r²SCAN run on (201)-oriented tetragonal Fe2GeO5 surface in P42/mbc, no. 135 (remark: perhaps lowered by a distortion) finished: specific surface energy = 1.05 J m-2
r²SCAN run on (20-21)-oriented hexagonal Mn2AlC surface in P63/mmc, no. 194 finished: specific surface energy = 1.78 J m-2
r²SCAN run on (010)-oriented monoclinic BeAlBO4 surface in Pc, no. 7 finished: specific surface energy = 1.22 J m-2
r²SCAN run on (110)-oriented orthorhombic ScSiO2N surface in Pna21, no. 33 finished: specific surface energy = 1.35 J m-2
r²SCAN run on Fe4AlGeO8 in P21, (101) surface finished: specific surface energy = 1.42 J m-2
r²SCAN run on (011)-oriented orthorhombic MnFeAs surface in Cmc21, no. 36 finished: specific surface energy = 0.87 J m-2
r²SCAN+rVV10 run on (110)-oriented monoclinic Fe7Ge surface in C2/m, no. 12 finished: specific surface energy = 2.56 J m-2
r²SCAN run on (211)-oriented cubic GaGe14Sb surface in F-43m, no. 216 finished: specific surface energy = 0.98 J m-2
r²SCAN+U run on (001)-oriented orthorhombic Ni3Fe2CrO7F surface in Imma, no. 74 (remark: may be polar) finished: specific surface energy = 1.62 J m-2
r²SCAN run on Co3CuAl4 in Im-3m, (110) surface finished: specific surface energy = 1.94 J m-2
r²SCAN run on Ti3CrCo6Si2 in P3m1, (0001) surface finished: specific surface energy = 2.30 J m-2
r²SCAN run on (10-11)-oriented hexagonal V3Co3GaGe2 surface in P-62m, no. 189 finished: specific surface energy = 1.99 J m-2
r²SCAN run on Co2BeGe in P-6m2, (10-11) surface, another cut finished: specific surface energy = 1.21 J m-2
r²SCAN+U run on CuMn3F8 in C2/m, (11-1) surface (remark: may be polar) finished: specific surface energy = 0.45 J m-2
r²SCAN+rVV10 run on AgMn2AlTe4 in P-4m2, (103) surface (remark: may be polar) finished: specific surface energy = 0.47 J m-2
r²SCAN run on (11-20)-oriented rhombohedral Y2ScO3N surface in R3m, no. 160 finished: specific surface energy = 1.60 J m-2